Computed values

At the DFT (r2SCAN) level, an In-on-Au substitution in LaAuBi (P6₃/mmc, no. 194) (1 in 12) shows a substitution energy E_sub of 1.5 eV.